We ran DFT-r2SCAN on ZnAu2(SO4)4 [Fdd2] and found that its electron occupation of the 2p subshell per oxygen atom is 4.8 and its normalized first moment of the occupied O 2p projected density of states about the VBM is -3.20 eV.